Relaxed structures from a DFT study of Na on Al's site at the threading screw (c-type) dislocation in AlN (P63mc)

They can include metastable forms and reference structures, such as a clean host or a free molecule. Learned potentials proposed many of the starting structures, and made any amorphous part.

The defect in the dipole's cell (Al335N336Na, charge +2), relaxed in r2SCAN:
672
Lattice="17.0646 -18.8737 2.4891 20.2065 18.8737 -2.4891 0 0 9.9566" pbc="T T T"
N 26.637 11.686 -1.409
N 17.351 11.705 -1.31
N 15.767 14.425 -1.276
N 20.442 11.702 -1.188
N 23.542 11.697 -1.223
N 18.869 14.422 -1.058
Al 14.233 9.886 -1.018
N 21.981 14.41 -1.025
Al 26.669 9.888 -0.867
Al 15.806 7.219 -0.825
Al 17.345 9.896 -0.757
Al 15.776 12.577 -0.809
N 20.402 17.116 -0.758
Al 25.119 7.197 -0.744
Al 23.559 9.892 -0.683
Al 25.111 12.583 -0.664
Al 17.357 4.501 -0.563
Al 18.902 7.194 -0.647
Al 22.01 7.195 -0.621
Al 20.45 9.893 -0.644
Al 18.887 12.593 -0.596
Al 21.998 12.588 -0.556
Al 20.461 4.498 -0.474
Al 23.575 4.502 -0.529
Al 17.314 15.293 -0.45
Al 20.432 15.281 -0.356
N 34.394 1.804 -0.195
N 4.908 4.506 -0.099
N 31.331 1.919 0.022
Na 30.17 0.07 0.076
Al 1.791 0.882 0.119
Al 4.887 0.883 0.105
N 7.978 4.61 0.098
Al 14.136 -0.924 0.193
Al 26.736 -0.783 0.153
Al 35.961 0.872 0.197
N 9.334 2.067 0.174
N 32.844 4.53 0.247
Al 7.934 0.927 0.255
Al 32.83 0.97 0.374
N 9.6 7.203 0.398
Al 15.78 -3.577 0.488
Al 25.118 -3.573 0.498
Al 6.45 3.594 0.487
N 11.16 9.887 0.538
N 11.067 -4.493 0.603
N 11.162 4.497 0.585
N 29.821 -4.478 0.655
Al 11.069 1.495 0.67
N 29.738 4.487 0.704
Al 12.672 -3.522 0.823
Al 7.979 6.343 0.806
N 12.715 7.199 0.757
Al 26.632 -6.311 0.877
Al 28.193 -3.638 0.873
Al 31.347 3.546 0.946
Al 9.449 3.765 0.882
N 28.196 7.185 0.886
N 14.264 9.896 0.883
N 12.882 1.955 1.035
N 26.634 9.875 1.032
N 7.969 -4.481 1.063
N 26.675 4.442 1.134
N 14.291 4.549 1.092
N 15.825 7.208 1.076
N 17.361 9.908 1.143
N 15.802 12.621 1.088
Al 11.132 -6.275 1.183
N 9.551 -1.734 1.227
N 28.361 1.612 1.243
Al 11.121 6.295 1.163
N 25.102 7.171 1.153
N 23.545 9.891 1.218
N 25.084 12.596 1.238
Al 9.574 -8.979 1.327
Al 29.74 -6.293 1.265
N 17.361 4.471 1.338
Al 29.788 6.287 1.292
N 18.909 7.185 1.254
N 22.007 7.18 1.281
Al 12.678 8.986 1.317
N 20.451 9.898 1.257
N 18.896 12.616 1.302
N 21.99 12.604 1.343
N 4.884 -4.472 1.36
N 20.462 4.469 1.428
N 23.573 4.461 1.375
N 17.33 15.328 1.439
Al 9.56 -3.615 1.518
N 6.41 -1.772 1.539
N 31.174 -1.723 1.509
N 25.136 1.745 1.549
Al 28.224 8.985 1.472
Al 14.235 11.67 1.484
N 20.43 15.308 1.542
Al 8.012 -6.294 1.559
N 15.787 1.745 1.57
Al 28.274 3.567 1.586
Al 12.711 3.675 1.554
Al 14.243 6.336 1.572
Al 26.683 6.284 1.64
Al 15.794 8.998 1.626
N 3.32 -1.766 1.689
N 34.319 -1.723 1.698
N 18.906 1.764 1.658
N 22.024 1.762 1.661
Al 25.11 8.979 1.722
Al 26.649 11.655 1.673
Al 31.259 -3.647 1.772
Al 17.343 6.292 1.811
Al 18.895 8.989 1.806
Al 22.003 8.988 1.839
Al 17.337 11.69 1.767
Al 15.769 14.381 1.802
Al 6.457 -3.606 1.926
Al 15.783 3.602 1.907
Al 20.452 6.291 1.91
Al 23.565 6.289 1.858
Al 20.442 11.688 1.888
Al 23.551 11.683 1.853
N 17.332 -0.932 1.981
N 20.476 -0.927 1.964
N 23.635 -0.937 1.989
N 1.777 0.924 2.02
N 4.887 0.93 2.011
Al 25.136 3.598 1.953
Al 18.875 14.387 2.015
Al 3.342 -3.598 2.094
N 14.115 -0.977 2.113
N 26.843 -0.992 2.061
N 7.94 0.942 2.121
N 35.923 0.929 2.095
Al 18.897 3.597 2.066
Al 22.011 3.598 2.078
Al 21.989 14.38 2.05
N 18.896 -3.609 2.248
Al 7.866 -0.884 2.232
Al 10.657 -0.711 2.21
Al 14.151 0.942 2.179
Al 26.589 0.863 2.249
N 18.86 -14.377 2.35
N 22.023 -3.61 2.256
Al 17.332 0.907 2.325
Al 23.558 0.907 2.337
N 32.735 0.994 2.285
Al 20.417 17.069 2.321
N 20.445 -6.29 2.43
N 15.767 -3.617 2.384
N 25.146 -3.617 2.393
Al 1.772 -0.909 2.405
Al 4.874 -0.911 2.351
Al 32.786 -0.874 2.421
Al 35.92 -0.908 2.439
Al 29.315 0.506 2.364
Al 20.451 0.907 2.353
N 10.978 1.004 2.438
N 6.467 3.62 2.393
N 15.743 -14.372 2.453
N 17.315 -11.684 2.526
N 20.425 -11.677 2.49
N 18.879 -8.985 2.52
N 21.988 -8.973 2.549
N 17.329 -6.295 2.488
N 23.563 -6.293 2.522
N 30.104 -1.192 2.513
N 23.524 -11.646 2.605
N 15.77 -8.996 2.638
N 14.203 -11.667 2.709
N 25.107 -8.992 2.727
N 14.213 -6.334 2.692
N 12.642 -3.678 2.728
Al 15.758 -1.767 2.721
Al 18.897 -1.781 2.651
Al 22.027 -1.783 2.657
Al 3.342 1.781 2.694
N 9.553 3.697 2.742
N 8.024 6.325 2.706
N 26.666 -6.321 2.77
N 28.246 -3.707 2.755
Al 25.174 -1.792 2.753
Al 6.427 1.784 2.784
Al 17.316 -15.295 2.903
Al 20.417 -15.296 2.87
N 12.643 -8.986 2.894
Al 20.447 -4.474 2.899
Al 34.392 1.791 2.868
N 31.269 3.63 2.868
Al 18.876 -12.595 3.044
N 11.08 -11.674 3.012
Al 17.34 -4.475 2.96
Al 23.555 -4.479 2.978
Al 4.903 4.484 2.976
Al 14.221 -15.28 3.084
Al 21.97 -12.587 3.084
Al 17.337 -9.892 3.15
Al 20.43 -9.885 3.107
Al 18.889 -7.18 3.066
Al 21.985 -7.174 3.088
N 11.083 -6.296 3.085
Al 28.361 -1.936 3.085
Al 9.491 1.851 3.05
N 11.162 6.275 3.064
Al 15.777 -12.587 3.153
Al 23.518 -9.872 3.218
N 9.534 -8.986 3.226
Al 15.796 -7.197 3.194
N 29.79 -6.291 3.169
Al 14.248 -4.531 3.174
Al 26.636 -4.524 3.232
Al 7.975 4.519 3.229
N 29.737 6.292 3.194
N 12.715 8.969 3.217
Al 14.234 -9.878 3.335
Al 25.08 -7.199 3.262
Al 12.727 -1.953 3.311
Al 32.884 4.529 3.292
Al 12.68 -12.567 3.402
N 9.416 -3.721 3.387
N 28.192 8.987 3.373
N 14.27 11.667 3.38
Al 26.635 -9.886 3.469
Al 12.681 -7.191 3.481
N 7.951 -6.327 3.459
Al 31.352 1.906 3.461
N 12.679 3.524 3.451
N 28.113 3.634 3.462
N 14.258 6.271 3.467
N 26.628 6.302 3.54
Al 9.566 7.183 3.469
N 15.815 8.975 3.524
Al 11.125 -9.884 3.633
Al 28.19 -7.205 3.576
N 31.297 -3.531 3.634
N 25.085 8.986 3.623
Al 11.124 9.869 3.618
N 26.629 11.672 3.574
Al 11.099 -4.504 3.669
Al 11.077 4.49 3.682
N 17.358 6.267 3.71
N 18.906 8.98 3.705
N 21.998 8.984 3.741
N 17.356 11.689 3.664
N 15.807 14.392 3.681
Al 9.566 -7.2 3.843
Al 29.739 -4.556 3.81
N 6.415 -3.576 3.835
N 10.958 -1.375 3.8
N 15.799 3.561 3.798
Al 29.755 4.517 3.769
N 20.453 6.273 3.809
N 23.546 6.271 3.759
Al 12.667 7.179 3.847
N 20.446 11.696 3.79
N 23.541 11.699 3.755
N 25.093 3.557 3.858
N 18.884 14.407 3.917
N 3.322 -3.571 3.994
N 29.592 1.127 3.966
N 18.9 3.571 3.964
N 21.999 3.569 3.977
Al 28.221 7.207 3.959
Al 14.231 9.868 3.963
N 21.987 14.409 3.953
N 7.888 -0.868 4.079
N 26.56 0.828 4.102
N 14.142 0.866 4.094
Al 14.207 4.482 4.145
Al 26.662 9.881 4.115
Al 7.959 -4.59 4.179
Al 9.278 -2.051 4.212
N 17.326 0.875 4.218
N 23.533 0.871 4.231
Al 26.634 4.564 4.227
Al 15.783 7.184 4.153
Al 25.102 7.21 4.233
Al 17.341 9.881 4.219
Al 15.783 12.565 4.163
N 20.421 17.109 4.223
N 1.76 -0.881 4.306
N 4.858 -0.878 4.252
N 32.742 -0.857 4.309
N 35.905 -0.88 4.337
N 20.444 0.878 4.251
Al 12.477 1.763 4.25
Al 27.967 1.992 4.309
Al 18.891 7.187 4.329
Al 20.447 9.888 4.334
Al 23.554 9.896 4.295
Al 25.111 12.585 4.314
Al 4.889 -4.5 4.437
Al 31.084 -1.756 4.424
Al 17.324 4.49 4.412
Al 22.001 7.194 4.357
Al 18.89 12.581 4.38
Al 21.999 12.588 4.422
N 18.917 -1.809 4.55
Al 20.443 4.497 4.503
Al 23.55 4.502 4.45
Al 17.327 15.26 4.526
N 15.822 -1.823 4.617
N 22.038 -1.81 4.555
N 25.185 -1.813 4.647
N 3.361 1.807 4.595
Al 15.721 1.799 4.591
Al 20.439 15.275 4.622
Al 6.417 -1.808 4.675
N 6.504 1.807 4.685
Al 18.874 1.805 4.727
Al 21.985 1.809 4.743
Al 25.065 1.808 4.673
N 17.301 -15.263 4.804
N 20.417 -15.264 4.771
N 20.462 -4.494 4.8
Al 3.326 -1.806 4.774
Al 34.329 -1.802 4.767
N 34.411 1.821 4.761
N 18.874 -12.578 4.945
N 17.346 -4.504 4.86
N 23.587 -4.497 4.88
N 9.687 1.854 4.907
N 4.93 4.496 4.879
N 14.186 -15.255 4.981
N 21.984 -12.571 4.985
N 20.439 -9.882 5.009
N 18.894 -7.191 4.967
N 22.007 -7.184 4.989
N 28.394 -1.858 4.952
Al 20.464 -0.885 5.038
N 15.757 -12.574 5.054
N 17.331 -9.894 5.05
N 23.546 -9.876 5.117
N 15.793 -7.224 5.094
N 14.273 -4.61 5.071
N 26.698 -4.529 5.122
N 12.918 -2.069 5.143
Al 17.364 -0.884 5.052
Al 23.582 -0.885 5.052
Al 26.77 -0.927 5.123
Al 1.807 0.884 5.096
Al 4.923 0.88 5.093
N 8.053 4.512 5.119
Al 17.302 -17.089 5.218
N 14.209 -9.877 5.235
N 25.118 -7.205 5.16
Al 14.317 -0.929 5.219
Al 8.118 0.922 5.186
Al 35.982 0.885 5.16
N 32.892 4.598 5.185
N 12.644 -12.55 5.296
Al 18.902 -3.577 5.327
Al 22.007 -3.579 5.334
N 31.496 2.023 5.319
Al 18.87 -14.394 5.427
N 26.671 -9.893 5.368
N 12.65 -7.2 5.384
Al 32.943 0.895 5.405
N 9.612 7.187 5.367
Al 15.771 -14.386 5.534
N 11.09 -9.887 5.534
N 28.239 -7.211 5.475
Al 20.442 -6.276 5.508
Al 15.802 -3.594 5.451
Al 25.116 -3.589 5.472
Al 6.473 3.577 5.481
N 11.158 9.869 5.518
Al 17.333 -11.692 5.604
Al 20.426 -11.687 5.567
Al 18.887 -8.983 5.597
Al 21.98 -8.977 5.628
Al 17.347 -6.283 5.563
Al 23.544 -6.285 5.6
N 11.088 -4.494 5.569
Al 11.185 -1.498 5.649
N 11.182 4.495 5.576
Al 23.513 -11.675 5.691
Al 15.798 -8.998 5.718
N 9.535 -7.195 5.744
N 29.814 -4.539 5.686
N 29.72 4.512 5.664
N 12.71 7.184 5.744
Al 14.234 -11.671 5.783
Al 25.081 -8.998 5.805
Al 14.272 -6.342 5.785
Al 26.64 -6.317 5.842
Al 28.205 -3.611 5.808
Al 9.579 3.524 5.804
Al 8.017 6.287 5.778
Al 12.803 -3.765 5.857
Al 29.822 1.397 5.852
N 28.188 7.21 5.86
N 14.263 9.879 5.862
Al 12.68 -8.987 5.972
N 9.368 -1.953 6.024
Al 31.422 3.767 5.964
N 14.278 4.482 6.028
N 15.817 7.187 6.049
N 26.641 9.903 6.015
Al 11.126 -11.673 6.095
Al 11.129 -6.293 6.149
N 7.957 -4.546 6.084
N 28.049 1.932 6.135
N 26.621 4.541 6.13
N 25.086 7.207 6.134
N 17.365 9.887 6.119
N 15.824 12.564 6.063
N 12.695 1.735 6.19
Al 11.117 6.274 6.155
N 18.908 7.182 6.231
N 20.452 9.897 6.235
N 23.543 9.906 6.196
N 25.094 12.61 6.214
Al 9.574 -8.984 6.302
Al 29.738 -6.327 6.269
N 4.885 -4.467 6.338
N 17.357 4.475 6.315
Al 29.781 6.32 6.265
N 22.001 7.187 6.259
Al 12.677 8.972 6.296
N 18.902 12.605 6.281
N 21.995 12.608 6.322
N 31.217 -1.728 6.398
N 20.458 4.474 6.405
N 23.553 4.477 6.35
N 17.34 15.294 6.427
Al 9.537 -3.672 6.542
N 15.83 1.773 6.495
Al 12.688 3.613 6.483
Al 14.237 6.292 6.527
Al 28.228 9.007 6.453
Al 14.234 11.655 6.456
N 20.437 15.305 6.521
Al 8.006 -6.335 6.561
Al 31.29 -3.628 6.617
N 6.461 -1.744 6.571
N 18.912 1.77 6.629
N 22.013 1.772 6.643
N 25.11 1.762 6.565
Al 28.202 3.701 6.601
Al 26.662 6.343 6.636
Al 15.791 8.981 6.599
N 3.339 -1.763 6.676
N 34.361 -1.768 6.672
Al 25.11 9.007 6.704
Al 17.349 11.664 6.744
Al 26.671 11.693 6.651
Al 17.343 6.292 6.789
Al 23.56 6.302 6.836
Al 18.899 8.983 6.784
Al 22.005 8.994 6.818
Al 23.559 11.695 6.831
Al 15.797 14.305 6.766
Al 6.463 -3.601 6.905
N 20.469 -0.924 6.942
Al 15.787 3.606 6.885
Al 25.117 3.622 6.929
Al 20.452 6.294 6.888
Al 20.449 11.687 6.867
N 26.703 -0.954 7.038
N 17.365 -0.931 6.959
N 23.57 -0.922 6.954
N 1.806 0.923 6.997
N 4.931 0.932 6.989
Al 18.898 3.601 7.04
Al 18.886 14.376 6.996
Al 21.999 14.384 7.029
N 17.307 -17.063 7.116
Al 3.348 -3.596 7.077
N 14.315 -0.942 7.084
N 35.974 0.923 7.06
N 8.143 0.978 7.107
Al 22.006 3.605 7.058
N 18.901 -3.61 7.229
N 22.014 -3.608 7.236
Al 8.098 -0.943 7.173
Al 11.577 0.724 7.173
Al 14.371 0.885 7.191
Al 26.699 0.96 7.164
N 18.871 -14.377 7.329
Al 4.912 -0.908 7.333
Al 29.952 -0.853 7.33
Al 17.363 0.91 7.299
Al 20.455 0.911 7.33
Al 23.557 0.92 7.312
N 32.933 0.88 7.28
Al 20.419 17.068 7.294
N 15.757 -14.366 7.434
N 20.447 -6.295 7.409
N 15.786 -3.62 7.357
N 25.124 -3.608 7.381
N 11.282 -0.993 7.405
Al 32.842 -0.959 7.409
Al 1.789 -0.909 7.385
Al 35.938 -0.914 7.406
N 6.489 3.618 7.377
N 17.322 -11.682 7.505
N 20.435 -11.683 7.469
N 18.884 -8.988 7.499
N 21.994 -8.986 7.529
N 17.335 -6.3 7.464
N 23.559 -6.299 7.502
N 23.545 -11.681 7.588
N 15.777 -8.989 7.617
Al 18.908 -1.781 7.635
Al 22.004 -1.78 7.637
N 14.218 -11.646 7.682
N 25.103 -9.014 7.704
N 26.646 -6.373 7.74
N 14.228 -6.322 7.686
N 28.153 -3.791 7.693
N 12.698 -3.693 7.717
Al 15.824 -1.784 7.742
Al 25.064 -1.763 7.702
N 29.897 0.895 7.696
Al 3.369 1.781 7.668
Al 6.498 1.767 7.719
N 9.609 3.68 7.71
N 8.038 6.337 7.67
Al 20.431 -15.297 7.849
N 31.328 3.691 7.815
Al 17.327 -15.291 7.884
N 12.647 -8.977 7.872
Al 17.349 -4.482 7.936
Al 20.446 -4.479 7.878
Al 34.465 1.776 7.859
Al 18.883 -12.595 8.023
N 11.088 -11.662 7.997
Al 18.892 -7.184 8.045
Al 23.538 -4.484 7.956
Al 12.759 -1.846 8.021
Al 4.915 4.478 7.958
Al 14.23 -15.272 8.052
Al 15.784 -12.581 8.13
Al 21.979 -12.599 8.066
Al 17.341 -9.891 8.13
Al 20.433 -9.89 8.087
Al 21.984 -7.184 8.067
N 11.087 -6.271 8.05
Al 27.791 -2.089 8.052
Al 31.454 1.858 8.133
N 11.167 6.298 8.056
Al 23.523 -9.898 8.196
N 9.537 -8.966 8.204
Al 15.804 -7.194 8.182
Al 25.064 -7.228 8.24
N 29.773 -6.324 8.162
Al 26.577 -4.602 8.202
Al 14.275 -4.517 8.202
Al 8.003 4.534 8.158
N 29.746 6.289 8.165
N 12.717 8.987 8.195
Al 14.241 -9.865 8.315
Al 9.519 1.955 8.296
Al 32.916 4.528 8.31
Al 12.707 -12.526 8.386
Al 26.633 -9.905 8.446
N 9.567 -3.52 8.441
N 12.832 3.723 8.354
N 14.297 6.329 8.427
N 28.196 8.985 8.353
N 14.266 11.687 8.354
Al 12.684 -7.181 8.455
N 7.991 -6.268 8.456
N 31.384 -3.699 8.491
N 28.228 3.574 8.496
N 26.653 6.279 8.534
Al 9.569 7.192 8.453
N 15.822 9 8.499
Al 11.127 -9.868 8.614
Al 28.179 -7.226 8.562
Al 11.15 4.504 8.642
N 25.094 8.983 8.603
Al 11.125 9.88 8.597
Al 29.732 -4.551 8.705
Al 11.171 -4.487 8.666
N 17.37 6.279 8.691
N 23.555 6.273 8.736
N 18.908 8.987 8.686
N 22 8.986 8.719
Al 9.582 -7.178 8.834
N 6.444 -3.56 8.797
N 11.287 1.38 8.773
N 15.832 3.576 8.795
N 25.119 3.574 8.824
Al 29.838 4.518 8.767
N 20.462 6.275 8.789
Al 12.684 7.199 8.813
N 29.469 -1.68 8.892
N 18.923 3.572 8.941
Al 28.236 7.201 8.945
N 3.337 -3.569 8.975
N 14.356 0.869 9.039
N 22.02 3.572 8.958
Al 8.038 -4.482 9.137
N 8.098 -0.865 9.09
N 26.75 0.908 9.069
Al 14.289 4.589 9.144
N 4.908 -0.877 9.227
N 17.386 0.876 9.199
N 20.48 0.879 9.229
N 23.599 0.879 9.208
Al 28.345 1.849 9.206
Al 12.967 2.051 9.178
Al 26.694 4.512 9.204
Al 9.755 -1.768 9.251
N 32.669 -1.002 9.297
N 1.77 -0.883 9.285
N 35.894 -0.888 9.308
Al 4.917 -4.487 9.413
Al 31.224 -2.159 9.524
N 18.904 -1.805 9.537
N 22.049 -1.8 9.54
Al 6.516 -1.8 9.591
N 15.753 -1.807 9.645
N 25.218 -1.775 9.611
N 3.336 1.808 9.568
N 6.429 1.823 9.616
Al 15.829 1.806 9.63
Al 25.161 1.828 9.598
N 20.431 -15.263 9.749
Al 3.354 -1.803 9.743
Al 18.918 1.806 9.713
Al 22.028 1.808 9.716
N 17.315 -15.264 9.785
N 17.327 -4.494 9.839
N 20.459 -4.489 9.78
Al 34.331 -1.823 9.75
N 18.877 -12.576 9.924
N 18.887 -7.185 9.947
N 23.591 -4.486 9.857
N 12.567 -1.854 9.878
N 28.285 -1.841 9.852
N 14.201 -15.266 9.955
N 15.762 -12.571 10.03
N 21.99 -12.574 9.966
N 17.326 -9.884 10.03
N 20.439 -9.879 9.988
N 22.005 -7.179 9.967
Al 17.335 -0.881 10.042
Al 20.464 -0.883 10.021
Al 23.595 -0.871 10.044
N 23.547 -9.873 10.094
N 15.771 -7.193 10.079
N 25.115 -7.201 10.14
N 14.198 -4.511 10.093
N 26.695 -4.524 10.103
Al 17.329 -17.093 10.196
N 14.209 -9.87 10.214
N 12.663 -12.549 10.284
N 26.671 -9.886 10.347
Al 18.893 -3.575 10.306
Al 22.007 -3.575 10.315
Al 18.879 -14.392 10.406
N 12.638 -7.189 10.353
Al 15.78 -14.385 10.507
Al 20.43 -11.687 10.546
N 11.092 -9.88 10.512
N 28.233 -7.197 10.461
Al 17.338 -6.274 10.546
Al 20.439 -6.272 10.487
Al 17.334 -11.687 10.582
Al 18.885 -8.979 10.576
Al 21.98 -8.974 10.605
Al 23.543 -6.278 10.58
Al 23.52 -11.673 10.662
Al 15.79 -8.979 10.697
N 9.539 -7.186 10.731
Al 14.243 -11.664 10.769
Al 25.081 -8.994 10.785
Al 14.233 -6.288 10.757
Al 12.68 -8.975 10.95
Al 11.134 -11.668 11.07
N 17.287 -17.072 12.099
